1. InGaBAlAs4 [Pm]: r2SCAN lowest Γ-point phonon frequency excluding acoustic modes (imaginary reported as negative) 51.91 cm⁻¹
2. LaRhH6 [#166]: SevenNet-0 (machine-learned potential) bulk elastic modulus 60 GPa
3. BaCu2Te2 [#164]: HSE06 calculated minimum vertical band gap 1.841 eV
4. ordered Sn0.5Si0.5O2 [#65], +2% biaxial strain in the (010) plane: rigid-ion Morse (force field) total energy per atom referenced to zero strain 16.41 meV per atom, avg. in-plane stress (+ = tension) 12.51 GPa